Compound & Symmetry & Case & Theory & Remark & Result \\
\hline
gaseous ReBr3⁻ & - & sextet, anion of: rhenium tribromide & ωB97X-D3(BJ) & - & r(Re-Br) (center to ligand) 2.521 Å; θ$_{min}$(Br–Re–Br) 117 degrees; largest Br–Re–Br bond angle 122 degrees \\
polar orthorhombic (Pca21) ZrO$_2$ with La on 6.25% of the cation sites and Mo on 3.12% of the cation sites & - & stress-free, one Zr$_{29}$La$_2$MoO$_{64}$ SQS, monodomain, 1 = long axis, 3 = polarization direction with fluorite as the nonpolar reference & r²SCAN+rVV10 & - & electronic (clamped-ion) part of the piezoelectric coefficient e33 0.65 C m⁻²; internal-strain contribution to the piezoelectric constant e33 -2.90 C m⁻²; clamped-ion component C33 of the elastic tensor 414 GPa \\
one Li atom on free-standing monolayer 1H-MoSe2 with two neighbouring empty Se columns & - & at the transition state for passing through & r²SCAN+rVV10 & - & out-of-plane distance from the center plane of the sheet 0.00 Å; Q$_B$(Li) 0.85 e; minimum Li–Mo distance 2.38 Å; distortion energy of the sheet 0.49 eV \\
gaseous NbOBr3 & - & name: tribromooxoniobium & binary-encounter-Bethe (BEB) theory on Hartree-Fock orbitals with an ωB97M-V threshold & not checked against measurements; Hartree-Fock's electronic state may differ from DFT's & electron-impact total ionization cross section (TICS) at 12 eV 0.139 Å²; electron-impact total ionization cross section (TICS) at 15 eV 2.01 Å²; electron-impact total ionization cross section (TICS) at 20 eV 6.05 Å²; electron-impact total ionization cross section (TICS) at 30 eV 11.0 Å²; electron-impact total ionization cross section (TICS) at 50 eV 14.8 Å²; electron-impact total ionization cross section (TICS) at 70 eV 15.5 Å² \\
NbRuB & Pmma & r2SCAN structure, axes b < c < a & r²SCAN + Boltzmann transport with a constant mean free path & this method missed its lab check; so anisotropic that a polycrystal's value can lie far from the mean & 1/(e·abs(mean R$_H$)) at 295 K 1.32 ×10²² cm⁻³; Hall mobility per nanometre of carrier mean free path (T = 295 K) 3.13 cm² V⁻¹ s⁻¹ \\
reaction Ti(N(CH3)2)3(NH2)(Cp)* → Ti(HN(CH3)2)(N(CH3)2)2Cp(NH)* on N/Ti-terminated TiN(100) & - & - & optB88-vdW//rev-vdW-DF2 & the same calculation in rev-vdW-DF2 missed its lab check; further bonds break past the saddle & activation energy from the adsorbed reactant 1.33 eV \\
a Si dangling bond (backed by one Ge, one O and one Si) with Sb in place of the Si near the interface of HfO2/SiO2 on Si0.75Ge0.25(001) strained to Si & - & 0.6 Å into the Si0.75Ge0.25 from interface 1, the upper (001) face of Si0.75Ge0.25 against SiO2 & HSE06 & one site in one model & net magnetic moment (spin only) in charge state -2 0.00 Bohr magnetons; Sb–Si bond length, the shortest bond of the Sb atom, in charge state -2 2.519 Å; atomic charge of Sb in the intrinsic atomic orbital basis, charge state -2 -0.17 e \\
clean (100) surface of silicon with p(2×2) ordering of buckled dimers & - & S atom (in F3S; bonded to 3 F, and to Si of the surface) of reacted SF6 (split into F3S (on Si) and 3 × F (on Si)), areal coverage of 0.85 per square nanometer & HSE06 ΔSCF on r²SCAN+rVV10 geometries & not checked against measurements; other products may be lower; less sure, as electrons probably drifted into a level that the hole pulls down & E$_B$(S 2p3/2) − E$_B$(S 2p3/2 of S bonded to 6 F in gas-phase SF$_6$) -8.62 eV \\
B in place of one Si atom 0.3 Å below the Si-terminated C49-TiSi2(021) surface & - & axes a < c < b, B relaxes off the site & BEEF-vdW on rescaled rev-vdW-DF2 geometries & the same calculation in rev-vdW-DF2 missed its lab check on pure metals; the real surface would probably be partly covered by its own adatoms & substitution energy of B for Si (B referenced to gas-phase BH$_3$ minus 3/2 H$_2$, Si to solid Si) 0.29 eV; energy of segregation from the corresponding site 5.1 Å deep to this site (negative if favorable) -0.14 eV \\
gas-phase Mo(PF$_3$)$_5$ fragmentation yielding Mo(PF$_3$)$_4$ and PF$_3$ & - & - & B2GP-PLYP-D3(BJ)//ωB97X-D3(BJ) & not checked against measurements & BDE at 0 K 1.83 eV \\
C$_2$H$_2$ on an otherwise clean Ir(111) surface & - & adsorbed without dissociation, 0.98/nm² & rev-vdW-DF2 & - & minimum C-Ir distance between adsorbate C and surface Ir 2.03 Å \\
low-density amorphous InGaZnO$_4$ (5.24 g/cm³) & - & Ga atom (neighbours O at 1.84, 1.85, 1.89 and 1.97 Å; nearest metal In at 3.06 Å; 1.76 Å from the defect) at an O vacancy (charge +1; the missing O was bonded to 2 Ga and 1 Zn; nearest metals Ga at 1.8 Å, Ga at 1.8 Å, Zn at 2.2 Å, Ga at 3.2 Å and In at 3.4 Å) & HSE06 on r²SCAN geometries & not checked against measurements; a learned potential made the glass; this method's Ga and In couplings were 30 to 70% too small in two measured radicals; the isotropic part lacks core polarization; this form is never the stable one in HSE06 & ⁶⁹Ga isotropic hyperfine coupling constant 317 MHz; smallest-magnitude principal value of the ⁶⁹Ga hyperfine tensor 295 MHz; ⁶⁹Ga hyperfine principal value (intermediate in magnitude) 297 MHz; largest-magnitude principal component of the gallium-69 hyperfine interaction 358 MHz \\
V_O with added H near the a-Al$_2$O$_3$/a-InGa$_3$Zn$_2$O$_8$ interface & - & a-InGa$_3$Zn$_2$O$_8$ side of interface 1, d = 1.1 Å & HISS & one site in one model; a lower structure may be missing; the passivant doesn't stay bonded at the defect; includes a wider rearrangement of the stack; an unsure charge correction; not checked against measurements & binding energy with respect to atomic H (positive = exothermic binding) at E$_F$ = E$_V$ of amorphous InGa$_3$Zn$_2$O$_8$ 6.45 eV; detachment energy of hydrogen as a free atom when the Fermi level lies at midgap of amorphous InGa$_3$Zn$_2$O$_8$ 4.54 eV; energy released on binding a free H atom, with the Fermi level at the conduction-band minimum of amorphous InGa$_3$Zn$_2$O$_8$ 2.64 eV \\
LaScO$_3$ with the perovskite structure & - & P$\bar{1}$ phase, (110) film, biaxial strain of 0%, a ≤ b in pseudocubic notation & r²SCAN+rVV10 & this method missed its lab check; r2SCAN+rVV10 missed a lab check of how strain shifts anatase's soft mode & soft-mode frequency along the a axis 140 cm⁻¹; wavenumber of the soft transverse optical phonon polarised along b 160 cm⁻¹; polar soft-mode frequency ω$_{SM}$ along c 160 cm⁻¹; soft-mode fraction of the ionic dielectric tensor component ε$_{ion}$,aa 0.58; fraction of the b-axis ionic permittivity due to the soft mode 0.29; soft-mode share of the c-axis lattice permittivity 0.28 \\
cyclo[C(C(CH)(CH$_3$))CCHC(CH$_3$)(O)CHCH]_ad + O_ad → cyclo[C(C(C)(CH$_3$))CCHC(CH$_3$)(O)CHCH]_ad + OH_ad on the (10$\bar{1}$1) surface of Ru & - & - & RPBE//rev-vdW-DF2 & not checked against measurements & reaction energy for separately adsorbed reactants and products 0.55 eV \\
gaseous Si(allyl)(OMe)3 & - & name: (allyl)trimethoxysilane & binary-encounter-Bethe (BEB) theory on Hartree-Fock orbitals with an ωB97M-V threshold & not checked against measurements & electron-impact total ionization cross section (TICS) at 70 eV 21.8 Å²; electron-impact total ionization cross section (TICS) at 100 eV 21.7 Å²; electron-impact total ionization cross section (TICS) at 200 eV 17.7 Å²; electron-impact total ionization cross section (TICS) at 500 eV 10.6 Å²; electron-impact total ionization cross section (TICS) at 1000 eV 6.50 Å² \\